Simulation summary

| formula | symmetry | theory | volume [Å³ per atom] |
|---|---|---|---|
| GeP₂O₆F₂ | P-3, trigonal | r²SCAN+D3(BJ) | 11.8 |